First-principles data

CaAu$_2$Sn$_7$ (I4/mmm, No. 139); hybrid DFT (HSE06); near-Fermi-level density of states (DOS, window half-width ≈ 0.2 eV) 0.413 states/eV per atom
Ag3CuRu2 (Amm2); AM05 (remark: doubtful: it includes the strain energy of another functional's geometry); formation energy from the elements 0.6 eV atom⁻¹
CdMnS2 (Cm), -0.5% biaxial strain in the (100) plane; SCAN (remark: doubtful); hole effective mass (harmonic mean over directions) 0.665 m_e
ScAuV$_2$O$_7$ (C2, No. 5); r²SCAN-L; electron effective mass 3.05 m_e
trinickel silicide (Fm-3m, No. 225); DFT (r2SCAN); formation energy from the elements -0.4 eV atom⁻¹ [measured: Ni3Si (Pm-3m): formation enthalpy -149 kJ/mol, or -0.386 eV/atom (298 K)]
KCuF6 (R-3); MS1 (remark: doubtful); electron effective mass 6.09 m_e
VAu3 (P63/mmc); DFT (LDA) (remark: not the ground state); theoretical bandgap energy 0.0 eV
HfRh$_2$P$_2$ (P-3m1, No. 164); PET-OMat-S (machine-learned potential); bulk elastic modulus 178 GPa
BaAgPb$_6$ (P4/mmm, No. 123), cell parameters taken from BaAgIn$_6$; DFT-PBEsol; theoretical bandgap energy 0.0 eV
CdB2O3F2 (P31m); r²SCAN+rVV10; ρ 5.035 g/cc; mean NN distance 1.563 Å; lattice constant a 4.384 Å; c 4.361 Å; avg. NN distance at the Cd site (3 neighbors) 2.292 Å
zinc monosulfide (P6$_3$mc, No. 186); hybrid DFT (HSE06); theoretical direct gap E$_g$,dir 3.402 eV [measured: ZnS (β, F-43m): band gap 3.6 eV (0 K)]
PtGe$_2$SeTe$_2$ (Imm2, No. 44); PET-OMat-S (machine-learned potential); bulk elastic modulus 40 GPa
H$_2$Ca$_2$O$_3$ (P-3m1, No. 164), uniaxially strained by +1.6% along [11-20], zero transverse strain; HSE06+BSE; reflectance (589 nm) 8.738 %; n at 589 nm 1.839
MgK$_2$SiSe$_4$ (I-42m, No. 121); mBEEF; atomic volume 32 Å^3/atom
CuBiO$_2$ (P2$_1$/m, No. 11); DFT (LDA); theoretical direct gap E$_g$,dir 1.249 eV
tetragonal calcium titanium trioxide; evGW0@r²SCAN; theoretical direct gap E$_g$,dir 4.436 eV [measured: CaTiO3 (orthorhombic perovskite, Pnma): smallest direct gap 3.5 eV (Gamma-Gamma, approximate)]
BaLaTe$_2$F (P4/nmm, No. 129); PET-MAD-S 1.6+D3(BJ) (machine-learned potential) (remark: without LO-TO splitting); maximum zone-center phonon frequency (no LO-TO splitting) 269 cm^-1
Mn$_3$Ni$_5$ (Cmmm, No. 65), -2% strain applied along the [010] axis; PET-OMat-S (machine-learned potential); strain-induced change in total energy 1.792 meV/atom; uniaxial tensile stress (negative in compression) -2.345 GPa
YbSb2O4I (P4/mmm); MACE-MPA-0 (machine-learned potential); bulk elastic modulus 59 GPa
HfCuSi (P6$_3$/mmc, No. 194); HSE12s; near-Fermi-level density of states (DOS, window half-width ≈ 0.2 eV) 0.288 states/eV per atom
Ni$_3$AuCu$_2$Sb$_2$ (Amm2, No. 38); DFT-PBEsol; near-Fermi-level density of states (DOS, window half-width ≈ 0.2 eV) 0.548 states/eV per atom
ordered In$_{0.625}$Ga$_{0.375}$Se (P3m1, No. 156); LAK; theoretical direct gap E$_g$,dir 1.229 eV
orthorhombic TiPd martensite; SOGGA; near-Fermi-level density of states (DOS, window half-width ≈ 0.2 eV) 1.176 states/eV per atom; mean Fermi velocity ⟨v$_F$⟩ 2.980 10⁵ m/s
Zr$_4$InBi (Cmmm, No. 65), under biaxial strain of +3% in the (100) plane, other dimensions fixed; DFT (r2SCAN); near-Fermi-level density of states (DOS, window half-width ≈ 0.2 eV) 0.643 states/eV per atom; strain-induced change in total energy 27.89 meV/atom; average in-plane stress (tensile positive) 6.017 GPa
In2Al5P3As4 (R3m), at 4 GPa; DFT-PBEsol; theoretical bandgap energy 0.6 eV
CuCdGe2As4 (I-4); DFT-PBEsol; formation energy from the elements 0.0 eV atom⁻¹
TiMo3S6Te2 (P3m1); LDA (VWN); near-Fermi-level density of states (DOS, window half-width ≈ 0.4 eV) 0.227 states/eV per atom
CuTlTe$_2$ (P-4m2, No. 115); PBEsol+D3(BJ); bulk elastic modulus 52 GPa
Ni$_4$Ge (P-1, No. 2); DFT-PBEsol; atomic volume 11 Å^3/atom
Pt$_3$AuSb$_8$ (R-3, No. 148); BEEF-vdW; near-Fermi-level density of states (DOS, window half-width ≈ 0.4 eV) 0.317 states/eV per atom
Mn$_2$Zr$_2$CSn$_2$ (I4/mmm, No. 139); DFT-PBEsol (remark: without LO-TO splitting); maximum zone-center phonon frequency (no LO-TO splitting) 540 cm^-1
As$_2$SO$_2$ (P1, No. 1); GW (G₀W₀@HSE06); theoretical bandgap energy 4.5 eV